BaAgAs (space group P63/mmc), (11-20) surface, 6.8 Å film
functional: r2SCAN
mean distance to the nearest neighbour: 2.809 Å
distance between the film's outermost nuclei: 4.798 Å
shortest distance between two atoms: 2.544 Å

orthorhombic HfTiN (hafnium titanium nitride) (space group Pmn2_1), (100) face, d_slab = 7.9 Å
functional: PBE
mean distance to the nearest neighbour: 2.064 Å
distance between the film's outermost nuclei: 6.221 Å
shortest distance between two atoms: 1.939 Å

rhombohedral BiSbTe3 (space group R3m), 2D sheet, thickness 1 layer
functional: PBE+D3(BJ)
mean distance to the nearest neighbour: 3.051 Å
height between the outermost atoms: 7.498 Å
lattice constant a: 4.292 Å

trigonal LaLuO3 (lanthanum lutetium oxide) (space group P3m1), (11-20) face, d_slab = 5.6 Å
functional: PBE
mean distance to the nearest neighbour: 2.146 Å
distance between the film's outermost nuclei: 4.379 Å
shortest distance between two atoms: 1.995 Å

alpha-quartz GeO2 (space group P3221), (0001) surface, 7.5 Å film
functional: LDA
mean distance to the nearest neighbour: 1.749 Å
distance between the film's outermost nuclei: 5.509 Å
shortest distance between two atoms: 1.718 Å

CdI2-type SnSe2, 2D sheet, layer count 3
functional: PBE+D3(BJ)
mean distance to the nearest neighbour: 2.730 Å
height between the outermost atoms: 15.24 Å
mean spacing of the layers: 6.021 Å

trigonal TaWMoP3 (tantalum tungsten molybdenum phosphide) (space group P3m1), (11-20) face, d_slab = 9.7 Å
functional: PBEsol
mean distance to the nearest neighbour: 2.419 Å
distance between the film's outermost nuclei: 8.351 Å
shortest distance between two atoms: 2.351 Å

monoclinic ordered Sn0.2Ge0.8S0.2Te0.8(010) surface (space group Cm), d_slab = 4.2 Å
functional: PBE
mean distance to the nearest neighbour: 2.706 Å
distance between the film's outermost nuclei: 2.338 Å
shortest distance between two atoms: 2.415 Å

B11 ZrAg(001) surface, d_slab = 6.5 Å
functional: r2SCAN
mean distance to the nearest neighbour: 2.882 Å
distance between the film's outermost nuclei: 4.557 Å
shortest distance between two atoms: 2.853 Å

NbGe2 (space group P6222), (0001) surface, 4.5 Å film
functional: PBE
mean distance to the nearest neighbour: 2.640 Å
distance between the film's outermost nuclei: 2.522 Å
shortest distance between two atoms: 2.640 Å

intermetallic Au3In, (100)-oriented slab, thickness ≈ 7 Å, Co substituted for the outermost Au
functional: PBEsol
mean distance to the nearest neighbour: 2.541 Å
height between the outermost atoms: 4.747 Å
distance from a replaced site to the nearest atom of the rest of the film: 2.630 Å

tetragonal Bi2O2Te(100) surface (space group I4/mmm), d_slab = 5.9 Å
functional: LDA
mean distance to the nearest neighbour: 2.423 Å
distance between the film's outermost nuclei: 3.997 Å
shortest distance between two atoms: 2.113 Å

monoclinic Sn4Ge3 (tin germanide) (space group C2/m), (001) face, d_slab = 18.5 Å
functional: PBE
mean distance to the nearest neighbour: 2.869 Å
distance between the film's outermost nuclei: 16.23 Å
shortest distance between two atoms: 2.742 Å

hexagonal HfMoP (hafnium molybdenum phosphide) (space group P-62m), (10-10) face, d_slab = 18.0 Å
functional: PBE
mean distance to the nearest neighbour: 2.564 Å
distance between the film's outermost nuclei: 16.46 Å
shortest distance between two atoms: 2.420 Å

cubic MnPtSb (manganese platinum antimonide) (space group F-43m), (110) face, d_slab = 8.8 Å
functional: PBE
mean distance to the nearest neighbour: 2.626 Å
distance between the film's outermost nuclei: 7.019 Å
shortest distance between two atoms: 2.529 Å

orthorhombic PtGe2 (platinum germanide) (space group Pnnm), (010) face, d_slab = 9.3 Å
functional: PBEsol
mean distance to the nearest neighbour: 2.477 Å
distance between the film's outermost nuclei: 7.774 Å
shortest distance between two atoms: 2.439 Å

VNbO4 (space group I41md), (110) surface, 7.0 Å film
functional: PBEsol
mean distance to the nearest neighbour: 1.881 Å
distance between the film's outermost nuclei: 6.676 Å
shortest distance between two atoms: 1.823 Å

cubic Li2O (lithium oxide) (space group Fm-3m), (111) face, d_slab = 15.9 Å
functional: PBEsol
mean distance to the nearest neighbour: 1.979 Å
distance between the film's outermost nuclei: 14.47 Å
shortest distance between two atoms: 1.969 Å

aragonite-type PbCO3(010) surface, d_slab = 5.2 Å
functional: PBE
mean distance to the nearest neighbour: 1.513 Å
distance between the film's outermost nuclei: 4.601 Å
shortest distance between two atoms: 1.258 Å

trigonal intermetallic W2Mo(10-10) surface (space group P-3m1), d_slab = 11.6 Å
functional: PBEsol
mean distance to the nearest neighbour: 2.619 Å
distance between the film's outermost nuclei: 9.930 Å
shortest distance between two atoms: 2.533 Å

Ta4WC5 (space group Immm), (010) surface, 6.6 Å film
functional: PBEsol
mean distance to the nearest neighbour: 2.135 Å
distance between the film's outermost nuclei: 4.613 Å
shortest distance between two atoms: 1.998 Å

trigonal Te (space group P3121), (0001) surface, 17.9 Å film
functional: PBE
mean distance to the nearest neighbour: 2.853 Å
distance between the film's outermost nuclei: 15.18 Å
shortest distance between two atoms: 2.772 Å

trigonal ordered In0.5Ga0.5Sb(11-20) surface (space group P3m1), d_slab = 4.5 Å
functional: PBEsol
mean distance to the nearest neighbour: 2.649 Å
distance between the film's outermost nuclei: 3.027 Å
shortest distance between two atoms: 2.604 Å

orthorhombic intermetallic Fe5Co(010) surface (space group Cmmm), d_slab = 4.0 Å
functional: PBE
mean distance to the nearest neighbour: 2.406 Å
distance between the film's outermost nuclei: 1.989 Å
shortest distance between two atoms: 2.328 Å